Calculated properties

Y$_2$GeCl$_2$ [R$\bar{3}$m], 2D sheet, number of layers: 3 | HSE06+D3 | cleavage energy 0.17 J/m²